DFT results

DFT (r2SCAN) gives F on O's site in amorphous InGaZnO4 (at an O site originally bonded to Ga at 1.86 Å, Ga at 1.90 Å, Zn at 2.06 Å, In at 2.29 Å) (remark: a learned potential made the glass; not checked against measurements; one site in one model) a Fermi level, counted upwards from the conduction band minimum, at which the ion takes two electrons and parts into a neutral O vacancy and a distant ion (charge +1) of 0.70 eV.